We ran DD-r2SCAN + one-dimensional multiphonon theory with HSE06 coupling on Ni on Ti's site in anatase TiO2 in I41/amd (net spin 1 μB at charge -1 and 2 μB at charge -2) (remark: the host also self-traps holes; from an extrapolated curve; other routes probably dominate; such values missed their lab check badly, and real capture can be far faster) and found that its hole capture cross-section σp at 300 K via direct multiphonon emission, defect charge q = -2 before capture is 2.1e-17 cm². We ran HSE06 + one-dimensional multiphonon theory on H in an interstitial position in α-BeO (total spin moment of 0 μB in the +1 charge state and 1 μB in the 0 charge state, with a metastable structure in the 0 charge state) (remark: one charge is never the lowest (negative U); from an extrapolated curve; near or past the s-wave limit, so it only shows fast capture; such values missed their lab check badly, and real capture can be far faster) and found that its electron capture cross section by direct multiphonon emission at 300 K for the defect in charge state +1 is 6.7e-13 cm², its electron capture cross section by direct multiphonon emission at 150 K for the defect in charge state +1 is 1.4e-12 cm², its electron capture cross section by direct multiphonon emission at 450 K for the defect in charge state +1 is 4.4e-13 cm², its Cn (300 K, direct multiphonon capture, defect charge q = +1 before capture) is 1e-05 cm³/s and its apparent activation energy for thermally activated electron capture, from σn(T) near 300 K, capture at charge +1 is -0.03 eV. When a Se-on-As substitution complexed with a vacancy on the As sublattice in cubic GaAs (net spin moment: 0 μB for charge 0, 1 μB for charge -1) is calculated with r2SCAN + one-dimensional multiphonon theory with HSE06 coupling (remark: one charge is never the lowest (negative U); the same atoms are lower as another defect; it has rearranged away from the named sites; one vibration describes it poorly; depends on where the coupling is taken; such values missed their lab check badly, and real capture can be far faster), the electron capture cross section by direct multiphonon emission at 300 K for the defect in charge state 0 is 6.1e-22 cm². When a Se-on-O substitution in bixbyite In₂O₃ (net spin moment: 0 μB for charge +6, 1 μB for charge +5) is calculated with HISS + one-dimensional multiphonon theory with HSE06 coupling (remark: it has rearranged away from the named sites; one charge is never the lowest (negative U); an unsure charge correction; one vibration describes it poorly; from an extrapolated curve; near or past the s-wave limit, so it only shows fast capture; such values missed their lab check badly, and real capture can be far faster), the electron capture cross section by direct multiphonon emission at 300 K for the defect in charge state +6 is 1.5e-13 cm². When a Zr-on-Ga substitution complexed with a vacancy on the Ga sublattice in beta-Ga₂O₃ (4-fold O-coordinated Ga site (mean distance 1.84 Å) and 4-fold O-coordinated Ga site (mean distance 1.84 Å), total magnetic moment 2 μB for q = 0 and 1 μB for q = -1) is calculated with DD-r2SCAN + one-dimensional multiphonon theory with HSE06 coupling (remark: it has rearranged away from the named sites; one charge is never the lowest (negative U); from an extrapolated curve; such values missed their lab check badly, and real capture can be far faster), the electron capture cross section by direct multiphonon emission at 300 K for the defect in charge state 0 is 4.7e-20 cm². When a N-on-S substitution in zinc blende ZnS in F-43m, #216 (net spin moment: 1 μB for charge 0, 0 μB for charge -1) is calculated with HSE06 + one-dimensional multiphonon theory (remark: one vibration describes it poorly; from an extrapolated curve; near or past the s-wave limit, so it only shows fast capture; such values missed their lab check badly, and real capture can be far faster), the hole capture cross-section σp at 300 K via direct multiphonon emission, defect charge q = -1 before capture is 3.5e-13 cm², the hole capture cross-section σp at 150 K via direct multiphonon emission, defect charge q = -1 before capture is 3.8e-13 cm², the hole capture cross-section σp at 450 K via direct multiphonon emission, defect charge q = -1 before capture is 3e-13 cm², the direct multiphonon hole capture coefficient at 300 K for the defect in charge state -1 is 4e-06 cm³/s and the activation energy of the hole capture cross section near 300 K for charge state -1 is -0.01 eV. We ran HSE06 + one-dimensional multiphonon theory on Sc on Si's site next to interstitial C in 4H-SiC in P63mc (on the quasi-cubic site of Si, net spin 1 μB at charge 0 and 0 μB at charge -1, in a metastable form at charge -1) (remark: such values missed their lab check badly, and real capture can be far faster) and found that its electron capture cross section by direct multiphonon emission at 300 K for the defect in charge state 0 is 5.1e-16 cm², its electron capture cross section by direct multiphonon emission at 150 K for the defect in charge state 0 is 5.4e-16 cm², its electron capture cross section by direct multiphonon emission at 450 K for the defect in charge state 0 is 6e-16 cm², its Cn (300 K, direct multiphonon capture, defect charge q = 0 before capture) is 1e-08 cm³/s and its apparent activation energy for thermally activated electron capture, from σn(T) near 300 K, capture at charge 0 is 0.01 eV. We ran DD-r2SCAN + one-dimensional multiphonon theory with HSE06 coupling on P on In's site in zinc-blende InP in F-43m (net spin 0 μB at charge +2 and 1 μB at charge +1) (remark: such values missed their lab check badly, and real capture can be far faster) and found that its hole capture cross-section σp at 300 K via direct multiphonon emission, defect charge q = +1 before capture is 3.5e-17 cm². We ran r2SCAN + one-dimensional multiphonon theory with HSE06 coupling on Hf on Si's site next to Mg on Si's site in β-Si3N4 in P63/m (net spin 1 μB at charge -1 and 0 μB at charge -2) (remark: from an extrapolated curve; other routes probably dominate; near or past the s-wave limit, so it only shows fast capture; such values missed their lab check badly, and real capture can be far faster) and found that its hole capture cross-section σp at 300 K via direct multiphonon emission, defect charge q = -2 before capture is 5.1e-14 cm². We ran HSE06 + one-dimensional multiphonon theory on a C-on-La substitution in A-La₂O₃ (total spin moment of 0 μB in the -1 charge state and 1 μB in the -2 charge state, with a metastable structure in the -1 charge state) (remark: it has rearranged away from the named sites; one charge is never the lowest (negative U); the same atoms are lower as another defect; from an extrapolated curve; such values missed their lab check badly, and real capture can be far faster) and found that its electron capture cross section by direct multiphonon emission at 300 K for the defect in charge state -1 is 6.7e-16 cm², its electron capture cross section by direct multiphonon emission at 150 K for the defect in charge state -1 is 2.6e-16 cm², its electron capture cross section by direct multiphonon emission at 450 K for the defect in charge state -1 is 9.8e-16 cm², its Cn (300 K, direct multiphonon capture, defect charge q = -1 before capture) is 7.7e-09 cm³/s and its apparent activation energy for thermally activated electron capture, from σn(T) near 300 K, capture at charge -1 is 0.03 eV. We ran HSE06 + one-dimensional multiphonon theory on a vacancy on the Zn sublattice complexed with H in an interstitial position in wurtzite ZnO in P6₃mc, #186 (net spin moment: 1 μB for charge 0, 0 μB for charge -1) (remark: from an extrapolated curve; near or past the s-wave limit, so it only shows fast capture; such values missed their lab check badly, and real capture can be far faster) and found that its hole capture cross-section σp at 300 K via direct multiphonon emission, defect charge q = -1 before capture is 1.1e-12 cm², its hole capture cross-section σp at 150 K via direct multiphonon emission, defect charge q = -1 before capture is 2.3e-12 cm², its hole capture cross-section σp at 450 K via direct multiphonon emission, defect charge q = -1 before capture is 7.1e-13 cm², its direct multiphonon hole capture coefficient at 300 K for the defect in charge state -1 is 1e-05 cm³/s and its activation energy of the hole capture cross section near 300 K for charge state -1 is -0.03 eV. When a Pt-on-Mg substitution in rock salt MgO (net spin moment: 1 μB for charge +1, 2 μB for charge 0) is calculated with HSE06 + one-dimensional multiphonon theory (remark: a lower electronic state was found; the carrier changes its orbital on the way; from an extrapolated curve; other routes probably dominate; such values missed their lab check badly, and real capture can be far faster), the hole capture cross-section σp at 300 K via direct multiphonon emission, defect charge q = 0 before capture is 1.2e-23 cm², the hole capture cross-section σp at 150 K via direct multiphonon emission, defect charge q = 0 before capture is 8e-24 cm², the hole capture cross-section σp at 450 K via direct multiphonon emission, defect charge q = 0 before capture is 3.1e-23 cm², the direct multiphonon hole capture coefficient at 300 K for the defect in charge state 0 is 9.5e-17 cm³/s and the activation energy of the hole capture cross section near 300 K for charge state 0 is 0.04 eV. We ran DD-r2SCAN + one-dimensional multiphonon theory with HSE06 coupling on an Y-on-Zr substitution complexed with a vacancy on the O sublattice in HfZrO₄ in Pc, #7 (O position, neighbour shell 1 Hf + 2 Zr averaging 2.11 Å, spin moment 1 μB at q = +2, 0 μB at q = +1) (remark: the host also self-traps holes; from an extrapolated curve; such values missed their lab check badly, and real capture can be far faster) and found that its hole capture cross-section σp at 300 K via direct multiphonon emission, defect charge q = +1 before capture is 2.5e-16 cm². When interstitial C in monoclinic ZrO2 in P21/c (net spin 1 μB at charge +3 and 0 μB at charge +2, in a metastable form at charge +2) is calculated with HSE06 + one-dimensional multiphonon theory (remark: one charge is never the lowest (negative U); the host also self-traps holes; the repulsion is overstated; such values missed their lab check badly, and real capture can be far faster), the hole capture cross-section σp at 300 K via direct multiphonon emission, defect charge q = +2 before capture is 4.9e-20 cm², the hole capture cross-section σp at 150 K via direct multiphonon emission, defect charge q = +2 before capture is 1.4e-21 cm², the hole capture cross-section σp at 450 K via direct multiphonon emission, defect charge q = +2 before capture is 3.2e-19 cm², the direct multiphonon hole capture coefficient at 300 K for the defect in charge state +2 is 3.1e-13 cm³/s and the activation energy of the hole capture cross section near 300 K for charge state +2 is 0.13 eV. We ran DD-r2SCAN + one-dimensional multiphonon theory with HSE06 coupling on Sc on Si's site in Si2N2O in Cmc21 (net spin 2 μB at charge +1 and 1 μB at charge 0) (remark: near or past the s-wave limit, so it only shows fast capture; such values missed their lab check badly, and real capture can be far faster) and found that its hole capture cross-section σp at 300 K via direct multiphonon emission, defect charge q = 0 before capture is 8.7e-14 cm². We ran HSE06 + one-dimensional multiphonon theory on a Lu-on-Hf substitution complexed with a vacancy on the O sublattice in monoclinic HfO₂ (O sublattice position coordinated by 3 Hf atoms, mean separation 2.08 Å, total spin magnetization 0 μB (charge state -1), 1 μB (charge state -2)) (remark: the pair isn't bound at some charges; such values missed their lab check badly, and real capture can be far faster) and found that its electron capture cross section by direct multiphonon emission at 300 K for the defect in charge state -1 is 8.9e-19 cm², its electron capture cross section by direct multiphonon emission at 150 K for the defect in charge state -1 is 2.4e-20 cm², its electron capture cross section by direct multiphonon emission at 450 K for the defect in charge state -1 is 5.1e-18 cm², its Cn (300 K, direct multiphonon capture, defect charge q = -1 before capture) is 8.4e-12 cm³/s and its apparent activation energy for thermally activated electron capture, from σn(T) near 300 K, capture at charge -1 is 0.12 eV.